Calculated properties

[DFT-r2SCAN] Ni4Ir2In2C (space group P4/mmm): volume = 12.8 Å³ per atom
[DFT-r2SCAN] chalcopyrite copper aluminum diselenide: electrons' distance to the next band at their edge = 0.59 eV, holes' least distance to the next band, among the states near their edge = 0.09 eV, hole mass in the lightest direction = 0.73 mₑ, hole mass in the heaviest direction = 1.20 mₑ, distance from the holes' edge to the other spin's = 0.00 eV, holes' distance to the next band at their edge = 0.15 eV
[DFT-HSE06] WN2 (space group P6422): theoretical least direct gap = 1.80 eV
[DFT-r2SCAN] Cu4Au3Al (112) (space group P4/mmm): surface energy = 1.15 J/m²
[NEVPT2] ordered Hg0.8Zn0.2S (space group R3m): energy of Co²⁺'s ⁴T1(F) band = 0.694 eV, energy of Co²⁺'s ⁴T1(P) band = 2.28 eV
[the study of doping limits (r2SCAN+rVV10, against HSE06's band edges)] Cs2Hg3Se4 (space group Ibam): n-type doping limit below the conduction-band bottom = 0.44 eV, p-type doping limit above the valence-band top = 0.45 eV
[DFT-r2SCAN] Fe7Ni5 (space group P4/mmm): volume = 11.3 Å³ per atom
[DFT-r2SCAN] Ti7NbC8 (100) (space group Fm-3m): surface energy = 1.73 J/m²
[DFT (HSE06)] SnVO4 (space group Cmmm), start: HSE06: band gap of the HSE06 run from which G0W0 starts = 2.83 eV
[DFT-r2SCAN] Sr4CuGa3 (001) (space group Pmm2): surface energy = 0.39 J/m²
[DFT-r2SCAN] Fe5Ge2 (space group R-3m): net moment = 1.75 μB per atom
[DFT-r2SCAN] Ce3Rh7Sb4 (space group C2/m): energy of formation = -0.83 eV per atom